Simulation summary

Ta2AlRh5 [Fmm2], close pair by MS-B86bl -> DOS near E_F (about ±0.4 eV) 0.387 states/eV per atom
ZrPd₃ [I4/mmm, #139], (100) face, thickness t = 5.9 Å by DFT-LDA -> DOS near E_F (about ±0.2 eV) 0.750 states/eV per atom
Na₅Li₃ [Im3̄m, #229], Bi substitutional on Na (Bi_Na) (next to 8 Na), 1 in every 20 substituted by r²SCAN (remark: doubtful) -> substitutional energy -1.46 eV
VNiGa [P-6m2], (11-20) surface, 6.1 Å film by HSE03 -> E_vac − E_F 4.69 eV
Ca₂Ir₂Al₃ [C2/m, #12], neutral Ca vacancy (V_Ca), simulation box of 28 atoms by OFR2 -> DOS near E_F (about ±0.4 eV) 0.479 states/eV per atom
LaIrCoO6 [P312] by HSE -> DOS near E_F (about ±0.4 eV) 0.005 states/eV per atom, largest atomic spin magnetic moment 1.343 μB
NbZnGa [P4/nmm], (100) surface, 5.5 Å film by GGA-PBEsol -> E_surf 2.11 J m⁻²
Ba₄SSe₃ [Pmmm, #47], Cl substitutional on S (Cl_S), 1 in every 4 substituted by HSE -> computed largest energy gap near the Fermi level 2.735 eV, computed HOMO-LUMO gap 0.000 eV
Sr₂Au₄InGa₃ [P4̄m2, #115] by HSE -> DOS near E_F (about ±0.4 eV) 0.375 states/eV per atom
TiWN2 [P3m1], neutral N vacancy (next to 3 Ti and 1 W), 32-atom cell by GGA-PBEsol -> DOS near E_F (about ±0.4 eV) 0.577 states/eV per atom
RbCdIrCl₆ [P312, #149] by DFT-LDA -> electron effective mass m* 3.32 mₑ
KNa₂SbCl₆ [R3, #146], Sr substitutional on Na (Sr_Na) (site 1 of 2), 1 in every 8 substituted by PBEsol+D3 (remark: doubtful: it includes the strain energy of another functional's geometry) -> substitutional energy -0.85 eV